Simulation summary

HSE06 run on vacant Si site near the boundary between Si₄O₅N₂ and a Si(001) substrate, 0.6 Å into the Si from interface 2, at a site bonded to 2 O + 2 Si (remark: one site in one model; one charge is only metastable; includes a wider rearrangement of the stack; the carrier is trapped on other atoms nearby; its rebonding leaves an atom further out short of a bond; this method missed its lab check) finished: configuration coordinate displacement ΔQ for the +2/+1 transition = 2.2 amu^½ Å
HSE06 run on bixbyite In₂O₃, As-on-O substitution, N↑ − N↓ equivalent to 1 μB at q = +4 and 0 μB at q = +3 (remark: it has rearranged away from the named sites; one charge is never the lowest (negative U)) finished: configuration coordinate displacement ΔQ for the +4/+3 transition = 4.83 amu^½ Å, largest single-atom relaxation between charge states +4 and +3 = 0.33 Å
HISS run on 4H-SiC [P6₃mc, no. 186], Si-on-C antisite defect adjacent to a C vacancy, hk configuration on the C sublattice, M = 1 μB (q = +1) and 0 μB (q = 0), metastable geometry in the +1 charge state finished: configuration coordinate displacement ΔQ for the +1/0 transition = 1.96 amu^½ Å, largest single-atom relaxation between charge states +1 and 0 = 0.22 Å
DD-r²SCAN run on sinoite (Si₂N₂O), O-on-N antisite defect, net spin moment: 1 μB for charge 0, 0 μB for charge -1, metastable defect configuration for charge -1 (remark: one charge is never the lowest (negative U)) finished: configuration coordinate displacement ΔQ for the 0/-1 transition = 2.03 amu^½ Å, largest single-atom relaxation between charge states 0 and -1 = 0.32 Å
HSE06 run on Ge DB backed by three O atoms near the Ge(111)/GeO₂ interface, 5.9 Å into the a-GeO₂ from interface 2 (remark: one site in one model; its depth differs with its charge; this method missed its lab check; includes rebonding) finished: configuration coordinate displacement ΔQ for the +1/0 transition = 14.1 amu^½ Å
HSE06 run on rutile TiO₂ [P4₂/mnm, no. 136], Ni-on-Ti substitution, N↑ − N↓ equivalent to 0 μB at q = 0 and 1 μB at q = -1 (remark: the same atoms are lower as another defect; the spin is unsure; depends on the cell's size) finished: configuration coordinate displacement ΔQ for the 0/-1 transition = 2.99 amu^½ Å, largest single-atom relaxation between charge states 0 and -1 = 0.16 Å
HSE06 run on oxygen vacancy close to the interface between amorphous SiO₂ and (-201) β-Ga₂O₃, at a depth of 1.3 Å in amorphous SiO₂ from interface 2, 2-fold coordinated by Si (remark: one site in one model; this method missed its lab check; includes rebonding) finished: configuration coordinate displacement ΔQ for the +2/0 transition = 21.6 amu^½ Å
r2SCAN run on monoclinic HfO₂ [P2₁/c, no. 14], N-on-O substitution adjacent to a N-on-O substitution, on O bonded to 3 Hf at 2.08 Å on average and O bonded to 3 Hf at 2.08 Å on average, magnetization 1 μB per cell at charge +1 and 0 μB per cell at charge 0 (remark: it has rearranged away from the named sites; one charge is never the lowest (negative U)) finished: configuration coordinate displacement ΔQ for the +1/0 transition = 4.68 amu^½ Å, largest single-atom relaxation between charge states +1 and 0 = 0.43 Å